Simulation summary

Al4Sb3As (space group P-43m), Pd on Al's site, an ordered alloy by DD-RSH-CAM -> nearest-neighbour Pd–As distance, charge state +1 2.46 Å, off-center displacement of Pd (charge state +1) 0.26 Å, nearest-neighbour Pd–As distance, charge state 0 2.47 Å, off-center displacement of Pd (charge state 0) 0.28 Å, nearest-neighbour Pd–As distance, charge state -2 2.48 Å, off-center displacement of Pd (charge state -2) 0.14 Å
O vacancy near the nitrided SiO₂/Si(110) interface, 3.4 Å into the amorphous SiO2 from interface 1, at a site bonded to 2 Si by r2SCAN (remark: one site in one model; the same calculation in HSE06 missed its lab check) -> defect effective U parameter centered on charge state +1 -1.50 eV
reaction AlH3(N(CH3)3)* → AlH3* + N(CH3)3* on Al-terminated Al3Ti(110) precovered with 7.1 CH3 per nm², 1.4 nm² cell by r2SCAN+rVV10//rev-vdW-DF2 (remark: the same calculation in rev-vdW-DF2 missed its lab check on clean surfaces' barriers; the layer has a lower arrangement that the search missed; the search may have missed a lower arrangement of the layer; the layer is metastable) -> ETS relative to the gas-phase reactant -0.79 eV, transition-state energy relative to that on the clean surface, both referenced to the gas phase 0.18 eV
near-interface V_O, amorphous SiO₂ on 1L MoS₂, 4.1 Å into the amorphous SiO2 from interface 1, at a site bonded to 2 Si, Fermi level at the VBM of monolayer MoS2, against O2 molecules by r2SCAN+rVV10 (remark: one site in one model; not checked against measurements) -> formation energy for a defect charge of +1 7.40 eV, formation energy for a defect charge of 0 5.40 eV
interstitial H near the interfaces of ZrO₂ on an interfacial SiO₂ layer on Si(001), 1.3 Å into the amorphous SiO2 from interface 1, the upper (001) face of Si against SiO2, bonded to 1 O at charge +1, bonded to 1 Si at charge -1 by r2SCAN (remark: one site in one model; its rebonding leaves an atom further out short of a bond; the same calculation in HSE06 missed its lab check) -> Et − Ev (+1/0), Si 0.17 eV
zinc blende ZnS doped with 8.33% Ca on the cation sites, stress-free, one quasi-random Zn44Ca4S48 cell by HSE06 on r2SCAN+rVV10 geometries (remark: this method missed its lab check) -> computed VBM–CBM gap (counting any defect levels) 3.42 eV
gaseous Y(NH2), name: amidoyttrium by G0W0@ωB97X-D3(BJ)//ωB97X-D3(BJ) (remark: not checked against measurements) -> EB of occupied level 1 (numbered from the HOMO, degenerate levels grouped) 6.0 eV, EB of occupied level 2 (numbered from the HOMO, degenerate levels grouped) 9.6 eV, EB of occupied level 3 (numbered from the HOMO, degenerate levels grouped) 12.5 eV, EB of occupied level 4 (numbered from the HOMO, degenerate levels grouped) 15.9 eV, EB of occupied level 5 (numbered from the HOMO, degenerate levels grouped) 25.3 eV, EB of occupied level 6 (numbered from the HOMO, degenerate levels grouped) 33.3 eV
CH2CH2OH adsorbed on Rh(111) precovered with 3.0 CH2CHCH2 per nm², 1.01 nm² cell by rev-vdW-DF2 (remark: this method missed its lab check on clean surfaces) -> E_f [CH₄(g)/H₂O(g)/H₂(g) reference] 1.77 eV, change in adsorption energy relative to the clean surface (positive = weaker binding) 0.38 eV
single Mo adatom at an A step (with a square microfacet) of Al(111) by transition-state theory on PBEsol with r2SCAN+rVV10's prefactor (remark: the same calculation in r2SCAN+rVV10 missed its lab check on barriers; a lower site may have been missed; the adatom is metastable, as it's lower once it enters or rearranges the surface) -> rate constant k(25 °C) per path for terrace hops 1e+08 s⁻¹, rate constant k(100 °C) per path for terrace hops 8.6e+08 s⁻¹, rate constant k(250 °C) per path for terrace hops 9.5e+09 s⁻¹, rate constant k(400 °C) per path for terrace hops 3.6e+10 s⁻¹
fcc Ir Σ11 (113)[11̄0] symmetric tilt grain boundary containing Ge solute, one solute atom per 0.86 nm² by r2SCAN (remark: not checked against measurements) -> free-surface segregation energy, ΔE_seg^FS, relative to substitutional solute in bulk Ir, for the lowest-energy site on either fracture surface (negative = segregation favored) -2.69 eV
Si(100)-(2×1), with one OH and one H on each dimer, and every OH on the same side of the row, reaction O-H* + Ta(NMe2)5 → O-Ta(NMe2)4* + HNMe2 (first ligand exchange), 1.18 nm² cell by transition-state theory on HSE06-D3(BJ)//r2SCAN+rVV10 with a ωB97M-V cluster correction (remark: r2SCAN+rVV10 missed its lab check on barriers) -> base-10 logarithm of the forward reaction rate constant (s⁻¹) from the adsorbed complex at 100 °C 11.6, base-10 logarithm of the forward reaction rate constant (s⁻¹) from the adsorbed complex at 200 °C 11.7, base-10 logarithm of the forward reaction rate constant (s⁻¹) from the adsorbed complex at 300 °C 11.8, base-10 logarithm of the forward reaction rate constant (s⁻¹) from the adsorbed complex at 400 °C 11.8
reaction Mo(N(CH3)2)4* → Mo(N(CH3)2)3* + N(CH3)2* on Si-terminated tetragonal MoSi2(112) precovered with 4.8 CH3 per nm², 1.65 nm² cell by harmonic transition-state theory on rev-vdW-DF2 (remark: this method missed its lab check on clean surfaces' barriers; the surface itself rearranges; the layer rearranges into a higher form than its reference, and a lower one may exist; DFT didn't follow the whole path; may be too fast, as any rise to the separated fragments isn't counted) -> 200 °C forward rate constant, log10(k/s⁻¹) -16.0, 300 °C forward rate constant, log10(k/s⁻¹) -11.6, 400 °C forward rate constant, log10(k/s⁻¹) -8.6, log10 of the reactive uptake coefficient at 300 °C, excluding site blocking by the layer -24.3
In-Ga-O in the amorphous phase (In:Ga at. ratio 3:1), O atom (bonded to 3 In and 1 Ga at 1.97 to 2.26 Å), defect-free, quenched sample 5 by HSE06 on r2SCAN geometries (remark: such values missed their lab check; a learned potential made the glass) -> C_Q(¹⁷O) 1.91 MHz
free-standing (110) slab of monoclinic (P21/c) Hf₀.₅Zr₀.₅O₂ with 8 cation layers, Hf and Zr in alternate planes, with 3 HF taken up on each face per 38 Å² cell by r2SCAN+rVV10 (remark: not checked against measurements; sensitive to the arrangement of H) -> d_7,8 (cation layers numbered from the higher-E_vac surface) 1.575 Å
amorphous In-Ga-Zn oxide (In:Ga:Zn = 1:1:2), O atom (bonded to 3 In and 1 Zn; 3.96 Å from the defect) at an O vacancy with one H 3.7 Å away (charge -1; as H on metal; the missing O was bonded to 2 Ga and 1 Zn; the metals nearest to the vacant site are Zn at 1.4 Å, In at 1.9 Å, Zn at 2.3 Å, Ga at 3.0 Å and Zn at 3.3 Å) by LAK on r2SCAN geometries (remark: such values missed their lab check; a learned potential made the glass; metals trap two of the electrons, and in HSE06 such forms are almost never as stable as charge +1) -> C_Q(¹⁷O) -1.67 MHz
clean InAs(001)-(2×4)β2, reaction AsH2C(CH3)3(g) → AsHC(CH3)3* + H* (dissociative adsorption) at the two atoms of one dimer (bare As and bare As), the dimer is a top one, 2.96 nm² cell by RPBE//r2SCAN+rVV10 (remark: r2SCAN+rVV10 missed its lab check on barriers; the adsorbed state is at another site) -> activation barrier relative to the adsorbed state 1.32 eV
V_O + F near the interface of a-La₂O₃ on a-SiO₂, 0.3 Å into the amorphous SiO2 from interface 1 by TASK (remark: one site in one model; includes a wider rearrangement of the stack; its depth differs with its charge; the same calculation in HSE06 missed its lab check) -> thermodynamic transition level ε(+1/-1) relative to the valence band maximum of amorphous La₂O₃ 3.36 eV
Ru(chd)(CO)3 adsorbed on Ru(10-15) precovered with 1.2 chd per nm², 1.69 nm² cell, chd: 1,3-cyclohexadiene by RPBE//rev-vdW-DF2 (remark: the same calculation in rev-vdW-DF2 missed its lab check on clean surfaces; an adsorbed state may be short-lived) -> binding energy to the surface (negative if bound) -0.91 eV
single In atom on suspended 1H-MoS₂ monolayer with a nearest opposite-face pair of S vacancies at 6% biaxial tension, at its deepest site by r2SCAN+rVV10 -> distance from the sheet's mid-plane 0.00 Å, q_Bader(In) 0.27 e, Hirshfeld atomic spin moment, In 0.08 Bohr magnetons, total spin magnetic moment 1 Bohr magnetons, d_min(In–Mo) 2.74 Å
tetragonal Al₂Cu (space group I4/mcm, no. 140), Re randomly substituted for Cu, 2.9 per 100 lattice sites, or 9% of the Cu sites, atoms at rest, averaged over directions by r2SCAN + Kubo-Greenwood on PBEsol geometries -> ρ_res 35.3 μΩ-cm, specific residual resistivity of the defects ρ0/c 12 μΩ cm per % of sites
H_i near the HfO₂/GaAs(001) interface with Ga termination, 5.4 Å into the GaAs from interface 2, the lower cation-terminated (001) face of GaAs against HfO2, bonded to 1 As + 1 Ga at charge +1, bonded to 1 Ga at charge -1 by HISS (remark: one site in one model; its depth differs with its charge; the same calculation in HSE06 missed its lab check) -> thermodynamic charge transition level ε(+1/-1) referenced to the GaAs valence band maximum 1.06 eV
interstitial hydrogen in amorphous gallium tin zinc oxide (Ga:Sn:Zn = 1:2:4), mean over sites by DD-PBE0 (remark: a learned potential made the glass; leaves out levels buried in the valence band, so may be too shallow) -> occupied Kohn–Sham level of H with respect to the conduction-band bottom at charge -1 -2.96 eV
O vacancy near the (112̄0)-oriented 4H-SiC/SiO₂ interface, 0.0 Å into the amorphous SiO2 from interface 1, total charge +1, reaction: Si-H-Si → Si-Si + H on a nearby anion by HSE06 + transition-state theory with a kT/h prefactor (remark: one path at one site in one model; not checked against measurements) -> log₁₀ of the forward reaction rate (s⁻¹) including zero-point energy at 125 °C -8.5, log₁₀ of the forward reaction rate (s⁻¹) including zero-point energy at 400 °C 0.5, base-10 logarithm of the reverse rate constant (s⁻¹) including zero-point energy at 125 °C -8.3, base-10 logarithm of the reverse rate constant (s⁻¹) including zero-point energy at 400 °C 0.6
clean (0001) surface of cobalt, surface Co atom (bonded to 9 Co, and to Cl of the adsorbate; 0.1 Å above the adsorbate-free surface's top heavy atom; one of 6 alike) beside the adsorbed product of the step TiCl3* → TiCl2* + Cl* (earlier: TiCl4 dissociates at its bond to Cl), coverage 1.19 per nm² by r2SCAN ΔSCF on r2SCAN+rVV10 geometries (remark: its lab check passed, but had no case like this; its calibration, in a metal, may not carry over; the product may have lower forms; about the mean of a spin-split line) -> Co 2p3/2 binding energy (referenced to the Fermi level, calibrated to one measured line) 778.30 eV